Calculated properties

1. indium(III) phosphide, complex formed by a Cd dopant on an In site and a N dopant on a P site, charge -1, atom: In with 1 N at 2.21 Å and 3 P at 2.59 to 2.60 Å, 2.2 Å from the defect: PBEsol ΔSCF on r²SCAN geometries (remark: such values missed their lab check, which had only other elements; one k-point can split like atoms by about 0.3 eV) In 3d core-level binding energy shift from the defect-free crystal -0.19 eV
2. bare w-ZnO(10-10), surface Zn atom (bonded to 3 O, and to S of the adsorbate; 0.1 Å above the adsorbate-free surface's top heavy atom; Zn-O 1.91 to 2.01 Å, Zn-adsorbate S 2.43 Å) beside reacted H2S (split into SH (on Zn) and H (on O)), coverage = 0.75/nm2: r²SCAN on r²SCAN+rVV10 geometries (remark: other products may be lower) Bader charge on Zn in the ground state 1.21 e, final-state Bader charge of Zn, including the core-hole charge 1.75 e
3. Ti3SiC2 [P63/mmc], Cd migration by the interstitial mechanism: r2SCAN (remark: not checked against measurements) in-plane migration barrier, (001) plane 0.59 eV, dissolution energy of Cd at the rate-limiting saddle point (reference: bulk cadmium) 2.92 eV
4. alpha-Al2O3 [R-3c], F on O's site next to Hf on Al's site, in its lowest form at each charge: r2SCAN (remark: the supercell may bias an open shell's anisotropy; not checked against measurements) lowest principal value of the elastic dipole tensor for q = +1, EF = E_VBM (positive = expansive) 11.6 eV, intermediate principal value of the elastic dipole tensor (positive = expansive) for charge state +1, Fermi level at the VBM 18.0 eV, elastic dipole tensor, max. principal value (q = +1, EF at VBM, > 0 for expansion) 35.6 eV
5. slab of Ge(111) whose top-layer atoms are each capped with one H, etch step (*Ge)GeCl3 + HCl(g) → *GeH + GeCl4(g) (HCl breaking the last Ge-Ge back bond), A_cell = 1.25 nm²: RPBE//r²SCAN+rVV10 (remark: not checked against measurements) adsorption energy of the pre-reaction complex (negative if exothermic) 0.04 eV, ΔE_rxn with reactants and products at infinite separation -0.09 eV, reaction energy before product desorption (relative to isolated reactants) 0.06 eV, energy required to desorb the volatile reaction product -0.15 eV
6. NiSi2 [Fm-3m], dissolved Be, rich limits set by the pure elements or spontaneous vacancies, ignoring other compounds: optB86b-vdW on r²SCAN geometries (remark: not checked against measurements) equilibrium interstitial diffusion activation energy Q in the Ni-rich limit, measured from its lowest-energy site 4.18 eV, equilibrium interstitial diffusion activation energy Q in the Si-rich limit, measured from its lowest-energy site 3.69 eV
7. pentatungsten trisilicide [I4/mcm], W_Si antisite paired with an Si interstitial, energetically most favorable configuration among those sampled: RPBE + dilute-defect thermodynamics with r²SCAN vibrations (remark: not checked against measurements) log10 of the equilibrium defect site fraction (per lattice site) at 400 °C, on-stoichiometry -31.8, log10 of the equilibrium defect site fraction (per lattice site) at 400 °C, 0.2 at.% Si excess -33.0, log10 of the equilibrium defect site fraction (per lattice site) at 400 °C, 0.2 at.% W excess -31.3
8. amorphous-phase ZrO2, one triplet O2 molecule, lowest-energy solute site in one amorphous cell, centred 1.92 Å from the nearest atom of the solute-free host, minimum solute–host separation r(O–Zr) = 2.37 Å: r²SCAN on r²SCAN+rVV10 geometries (remark: not checked against measurements; a learned potential made the glass; the search can miss sites where the gas takes an electron or reacts) solution energy (relative to the free gas, negative if bound) 1.13 eV
9. ordered Hf0.5Zr0.5O2 [Pc], complex formed by an Al dopant on a Hf site and a W dopant on a Hf site, chemically ordered alloy, most stable configuration at every charge state: HSE06 (remark: the supercell may bias an open shell's anisotropy; not checked against measurements) Fermi level above EV at which the stable charge state changes between 0 and -1, for a hydrostatic volume change of -1.5% 3.906 eV, Fermi level above EV at which the stable charge state changes between 0 and -1, for a hydrostatic volume change of +1.5% 3.834 eV, Fermi level above EV at which the stable charge state changes between 0 and -1, with -2% biaxial strain in the (001) plane 3.899 eV, (0/-1) charge transition level above the VBM at -1% strain under uniaxial stress along [100] 3.840 eV, (0/-1) charge transition level above the VBM at +1% strain under uniaxial stress along [100] 3.892 eV
10. CH3CH(CH3)OH(ads) → CH3CH(CH2)OH(ads) + H(ads) on Ru(0001) with 1.3 nm⁻² of preadsorbed hexafluoroacetylacetonate, 1.59 nm² cell, hfac: hexafluoroacetylacetonate: harmonic transition-state theory on optB88-vdW//rev-vdW-DF2 (remark: the same calculation in rev-vdW-DF2 missed its lab check on clean surfaces' barriers; may be too fast, as any rise to the separated fragments isn't counted) log10 k_fwd (s⁻¹) at 200 °C 5.8, log10 k_fwd (s⁻¹) at 300 °C 6.9, log10 k_fwd (s⁻¹) at 400 °C 7.7
11. a-InGaO (In:Ga = 1:5), O atom (neighbours Ga at 1.84 Å (which has 4 O), Ga at 1.85 Å (4 O), In at 2.19 Å (6 O)), pristine, quenched model 8, 1 eV broadening, energies calibrated against the measured ZnO peak: r²SCAN with a full core hole (remark: not checked against measurements; a learned potential made the glass) X-ray absorption cross-section σ at O K-edge peak 1 of 2 1.23 Mb, O K-edge absorption cross section at the 2nd of 2 peaks 0.91 Mb
12. H2O2 on O-precovered W(110) (half monolayer, threefold hollows, 2×1 periodicity), molecular adsorbate, areal density 0.88 nm⁻²: r²SCAN+rVV10 (remark: not checked against measurements; at best metastable, as a reacted form is lower in r2SCAN+rVV10) electronic adsorption energy ΔE_ads, exothermic negative -0.90 eV